Relaxed structures from a DFT study of a Si dangling bond (backed by one Ge, one O and one Si) near the interface of SiO2 on Si0.5Ge0.5(001) strained to Si

They can include metastable forms and reference structures, such as a clean host or a free molecule. Learned potentials proposed many of the starting structures, and made any amorphous part.

A reaction's end (FGe44H6O69Si89, net moment 1 μB), relaxed in HSE06:
209
Lattice="10.8886 0 0 0 10.8886 0 0.5626 0.159 30.5215" pbc="T T T"
O 2.872 8.114 0.151
O 8.334 2.644 0.281
Si 1.704 7.035 0.604
Si 3.945 9.265 0.645
Si 4.449 4.137 0.671
Si 7.282 1.495 0.803
Si 9.378 3.798 0.82
Si 7.592 7.39 0.784
Si 9.271 9.172 0.827
Si 0.923 0.714 1.089
Si 2.844 5.385 1.895
Si 8.305 5.496 2.044
Ge 0.201 8.19 2.035
Ge 5.667 8.22 1.952
Ge 0.096 2.66 2.129
Ge 5.729 2.754 2.086
Si 2.836 10.779 2.076
Si 8.319 10.83 2.183
Ge 4.23 6.767 3.332
Ge 4.211 1.36 3.392
Si 1.554 4.061 3.393
Si 7.007 4.156 3.509
Ge 9.725 6.766 3.473
Si 1.532 9.488 3.524
Si 6.898 9.546 3.511
Ge 9.625 1.329 3.597
Si 2.882 2.745 4.811
Si 2.908 8.13 4.823
Si 8.315 8.18 4.82
Si 8.305 2.776 4.909
Ge 0.193 5.362 4.872
Ge 5.549 5.426 4.865
Ge 0.145 10.813 4.93
Ge 5.54 10.88 4.9
Ge 1.551 1.361 6.249
Ge 6.984 6.809 6.247
Ge 6.96 1.381 6.282
Si 4.188 4.067 6.259
Si 9.672 4.061 6.291
Ge 1.58 6.772 6.259
Si 4.175 9.494 6.262
Si 9.619 9.484 6.284
Si 8.312 5.402 7.644
Ge 0.156 8.16 7.649
Ge 0.163 2.725 7.688
Ge 5.581 2.762 7.68
Si 2.874 5.39 7.683
Ge 5.594 8.197 7.665
Si 2.847 10.838 7.651
Si 8.297 10.852 7.665
Ge 4.179 1.349 9.037
Ge 9.655 6.766 9.048
Ge 9.636 1.336 9.086
Si 1.548 4.058 9.084
Si 6.99 4.085 9.073
Ge 4.21 6.794 9.081
Si 1.515 9.513 9.061
Si 6.96 9.539 9.076
Si 8.307 8.163 10.413
Si 2.888 2.73 10.47
Si 8.306 2.746 10.485
Ge 5.611 5.406 10.487
Ge 11.035 5.376 10.466
Si 2.856 8.198 10.464
Ge 11.029 10.829 10.489
Ge 5.557 10.883 10.462
Si 9.6 9.473 11.83
Ge 1.563 1.341 11.869
Ge 6.915 1.397 11.889
Si 4.224 4.061 11.877
Si 9.661 4.06 11.89
Ge 1.543 6.77 11.858
Ge 7.011 6.806 11.88
Si 4.168 9.564 11.863
Ge 10.959 8.109 13.218
Ge 5.584 8.237 13.201
Si 8.221 10.794 13.178
Ge 11.068 2.72 13.265
Si 2.914 5.402 13.259
Si 8.343 5.406 13.293
Si 2.867 10.875 13.333
Ge 5.559 2.787 13.383
Ge 9.605 1.241 14.503
Si 1.592 4.066 14.649
Ge 4.267 6.842 14.625
Si 1.46 9.435 14.562
Si 7.019 4.142 14.744
Si 6.911 9.532 14.669
Ge 4.17 1.385 14.83
Ge 9.638 6.772 14.763
Si 10.934 10.713 15.859
Si 8.372 2.651 15.957
Si 2.803 8.157 15.967
Ge 11.131 5.377 16.08
Ge 5.817 5.706 16.118
Si 8.254 8.227 16.074
Si 3.014 2.986 16.216
Ge 5.618 10.876 16.177
O 1.076 0.87 16.581
Si 10.077 3.602 17.228
Si 4.23 4.59 17.349
Si 7.318 1.158 17.412
Si 1.832 6.565 17.386
Si 3.976 9.592 17.354
Si 9.432 9.742 17.353
Si 0.798 1.999 17.708
O 2.29 2.647 17.701
Ge 6.939 7.177 17.772
O 3.069 5.622 17.9
O 8.413 10.92 17.898
H 3.063 10.545 18.041
O 5.022 3.958 18.622
H 9.648 4 18.579
O 6.817 2.006 18.712
O 1.108 7.192 18.699
O 9.995 8.939 18.667
Si 5.332 8.549 18.887
O 11.203 1.22 19.038
Si 6.33 3.397 19.373
O 7.55 4.471 19.409
Si 10.638 7.657 19.426
O 9.598 6.404 19.459
Si 8.018 6.021 19.642
O 5.924 9.845 19.723
O 4.753 7.527 20.038
Si 10.926 1.24 20.623
O 5.859 3.103 20.873
O 11.05 8.139 20.91
O 9.34 1.181 20.997
O 0.676 2.603 21.169
O 7.745 6.328 21.223
Si 5.641 10.404 21.22
O 0.71 10.778 21.225
O 4.662 0.791 21.292
O 3.267 2.964 21.497
Si 4.565 7.673 21.642
Si 4.725 2.347 21.729
O 7.05 10.872 21.824
O 1.61 4.959 21.887
Si 10.944 9.439 21.861
O 3.045 7.266 21.996
O 4.928 9.202 22.048
Si 8.599 0.244 22.103
Si 1.795 3.342 22.054
O 9.367 9.711 22.12
O 5.533 6.688 22.467
Si 7.03 6.132 22.667
Si 2.331 6.07 22.811
O 6.996 4.58 23.143
O 5.214 2.552 23.259
O 0.802 9.162 23.254
O 8.721 0.944 23.543
O 1.541 2.822 23.557
O 3.471 5.261 23.623
O 7.736 7.007 23.832
O 1.311 6.678 23.893
Si 6.21 3.52 24.091
H 1.987 3.23 24.302
Si 0.681 8.063 24.424
O 10.038 7.785 24.765
O 7.208 2.574 24.928
Si 8.089 1.223 24.991
O 5.344 4.368 25.165
Si 3.929 5.13 25.153
Si 8.594 7.256 25.179
O 7.183 10.836 25.456
O 1.436 8.598 25.724
O 2.768 4.221 25.827
O 4.07 6.58 25.831
O 9.334 1.485 25.98
O 8.705 5.845 25.973
O 7.968 8.399 26.15
O 5.457 8.825 26.243
H 2.901 10.582 26.299
Si 6.891 9.571 26.433
O 0.798 2.676 26.63
Si 4.559 7.656 26.934
Si 2.186 9.438 26.876
Si 10.176 2.276 27.096
Si 2.037 3.587 27.117
O 9.411 3.672 27.426
Si 9.007 5.247 27.445
O 3.262 8.404 27.553
O 3.138 2.67 27.872
O 1.085 9.985 27.927
O 6.925 10.172 27.945
O 5.368 4.12 27.958
O 5.402 6.81 28.043
O 1.557 4.792 28.056
O 10.221 6.135 28.08
O 10.336 1.22 28.317
O 5.385 1.438 28.311
O 7.649 5.399 28.31
Si 4.596 2.819 28.529
Si 6.073 5.444 28.604
Si 6.166 0.205 29.035
Si 0.536 5.572 29.029
Si 11.18 10.897 28.995
O 1.401 6.694 29.814
O 10.19 9.935 29.846
O 5.1 10.184 29.842
H 7.85 7.282 29.882
O 1.39 0.69 29.981
O 7.242 0.872 30.027
O 10.621 4.618 30.038
O 4.366 3.137 30.133
O 5.824 5.336 30.209
H 2.919 3.357 30.309
F 2.042 3.707 30.473

A reaction's end (FGe44H6O69Si89, net moment 1 μB), relaxed in HSE06:
209
Lattice="10.8886 0 0 0 10.8886 0 0.5626 0.159 30.5215" pbc="T T T"
O 2.856 8.197 0.115
O 8.375 2.665 0.281
Si 1.692 7.113 0.536
Si 4.465 4.09 0.568
H 1.675 4.349 0.586
Si 3.94 9.337 0.604
Si 1.221 1.196 0.75
Si 7.286 1.532 0.776
Si 7.496 7.333 0.785
Si 9.135 9.081 0.754
Si 9.41 3.813 0.854
Si 2.568 5.133 1.532
Ge 5.599 8.215 1.927
Si 8.285 5.494 2.044
Ge 0.141 8.217 1.965
Si 2.813 10.885 1.985
Ge 5.733 2.791 2.071
Si 8.265 10.795 2.118
Ge 0.068 2.652 2.202
Ge 4.194 6.778 3.334
Ge 4.208 1.391 3.361
Si 1.541 4.074 3.417
Ge 9.716 6.787 3.44
Si 1.482 9.562 3.418
Si 7.003 4.158 3.508
Si 6.861 9.534 3.487
Ge 9.583 1.257 3.561
Si 2.856 8.19 4.749
Si 2.888 2.763 4.804
Si 8.299 8.187 4.794
Si 8.306 2.759 4.873
Ge 0.177 5.394 4.861
Ge 5.533 5.431 4.851
Ge 0.132 10.813 4.92
Ge 5.518 10.891 4.867
Ge 1.539 1.379 6.227
Ge 1.561 6.823 6.224
Ge 6.972 6.826 6.233
Si 4.145 9.514 6.227
Ge 6.946 1.387 6.256
Si 4.18 4.082 6.257
Si 9.662 4.062 6.261
Si 9.6 9.487 6.27
Si 8.297 5.401 7.622
Ge 5.566 8.213 7.635
Ge 11.024 8.172 7.643
Si 2.829 10.853 7.633
Si 8.279 10.862 7.645
Ge 0.153 2.74 7.67
Ge 5.574 2.769 7.667
Si 2.857 5.425 7.651
Ge 4.168 1.358 9.023
Ge 9.639 6.766 9.033
Si 1.5 9.527 9.048
Ge 9.623 1.347 9.067
Si 1.537 4.082 9.059
Si 6.98 4.092 9.061
Ge 4.196 6.809 9.065
Si 6.94 9.548 9.055
Si 2.877 2.748 10.449
Si 8.289 8.169 10.394
Ge 5.544 10.892 10.45
Si 8.296 2.753 10.473
Ge 5.598 5.417 10.471
Ge 11.023 5.384 10.456
Si 2.843 8.211 10.451
Ge 11.015 10.841 10.476
Ge 1.532 6.781 11.848
Si 9.586 9.479 11.815
Ge 1.552 1.357 11.853
Ge 6.906 1.403 11.879
Si 4.214 4.072 11.865
Si 9.651 4.067 11.881
Ge 6.998 6.815 11.869
Si 4.157 9.573 11.854
Si 2.905 5.413 13.25
Ge 10.949 8.12 13.21
Ge 5.572 8.245 13.194
Si 8.213 10.8 13.171
Ge 11.058 2.728 13.258
Si 8.332 5.414 13.283
Si 2.856 10.887 13.32
Ge 5.549 2.794 13.372
Ge 9.598 1.246 14.499
Si 1.584 4.075 14.64
Ge 4.259 6.85 14.622
Si 1.452 9.446 14.557
Si 7.01 4.148 14.737
Si 6.903 9.536 14.664
Ge 4.161 1.392 14.822
Ge 9.63 6.778 14.755
Si 10.925 10.718 15.86
Si 8.363 2.657 15.953
Si 2.796 8.167 15.966
Ge 11.123 5.383 16.075
Ge 5.81 5.711 16.114
Si 8.246 8.229 16.072
Si 3.005 2.994 16.207
Ge 5.609 10.881 16.171
O 1.065 0.868 16.595
Si 10.072 3.605 17.224
Si 4.221 4.596 17.344
Si 7.309 1.162 17.409
Si 1.822 6.574 17.384
Si 3.977 9.595 17.361
Si 9.423 9.743 17.353
Si 0.793 2.003 17.716
O 2.283 2.656 17.692
Ge 6.94 7.172 17.774
O 3.061 5.63 17.893
O 8.407 10.926 17.893
H 3.064 10.547 18.047
O 5.011 3.961 18.615
H 9.641 4.011 18.572
O 6.802 2.004 18.71
O 1.1 7.198 18.699
O 9.987 8.943 18.668
Si 5.342 8.551 18.892
O 11.215 1.238 19.06
Si 6.316 3.397 19.372
O 7.543 4.465 19.399
Si 10.634 7.665 19.433
O 9.595 6.41 19.469
Si 8.017 6.009 19.651
O 5.947 9.841 19.727
O 4.768 7.527 20.044
Si 10.94 1.248 20.646
O 5.843 3.112 20.873
O 11.051 8.149 20.916
O 9.353 1.189 21.015
O 0.692 2.607 21.198
O 7.753 6.284 21.239
Si 5.66 10.405 21.223
O 0.718 10.781 21.244
O 4.668 0.785 21.273
O 3.272 2.959 21.556
Si 4.734 2.332 21.743
Si 4.586 7.671 21.65
O 7.061 10.889 21.834
O 1.611 4.97 21.924
Si 10.95 9.442 21.88
O 3.064 7.268 22.002
Si 8.611 0.254 22.122
Si 1.798 3.352 22.097
O 4.954 9.201 22.053
O 9.373 9.717 22.136
O 5.551 6.683 22.474
Si 7.035 6.096 22.683
Si 2.356 6.08 22.834
O 6.983 4.548 23.17
O 5.261 2.484 23.264
O 0.803 9.16 23.276
O 8.749 0.952 23.562
O 1.524 2.844 23.6
O 3.499 5.25 23.62
O 7.754 6.955 23.849
O 1.382 6.708 23.948
Si 6.217 3.472 24.12
H 1.924 3.293 24.35
Si 0.694 8.073 24.461
O 10.054 7.739 24.764
Si 8.134 1.206 25.023
O 7.236 2.551 24.968
O 5.308 4.292 25.175
Si 3.929 5.118 25.159
Si 8.62 7.196 25.192
O 7.252 10.798 25.471
O 2.701 4.299 25.835
O 4.126 6.574 25.811
O 1.381 8.648 25.787
O 9.387 1.446 26.017
O 8.756 5.779 25.978
O 7.986 8.332 26.163
O 5.481 8.839 26.237
Si 6.938 9.535 26.443
H 2.852 10.605 26.415
O 0.838 2.658 26.722
Si 4.596 7.654 26.918
Si 2.174 9.425 26.96
Si 10.22 2.217 27.16
Si 2.109 3.56 27.15
O 9.419 3.597 27.486
Si 9.053 5.181 27.454
O 3.284 8.373 27.543
O 3.302 2.643 27.716
O 5.462 4.141 27.89
O 5.465 6.824 28.016
O 6.997 10.117 27.961
O 10.309 6.026 28.059
O 1.129 9.918 28.102
O 5.505 1.415 28.158
O 1.703 4.695 28.216
O 7.717 5.41 28.332
O 10.384 1.148 28.379
Si 4.726 2.801 28.448
Si 6.127 5.453 28.581
Si 6.226 0.218 28.982
Si 0.619 5.551 29.048
Si 11.024 10.72 29.092
O 1.4 6.795 29.727
O 9.903 9.708 29.691
O 5.132 10.24 29.81
H 7.783 7.244 29.877
O 7.274 0.92 29.983
O 4.635 3.04 30.046
F 2.25 2.305 30.083
O 10.786 4.604 30.127
O 5.838 5.364 30.181
O 0.911 0.258 30.453
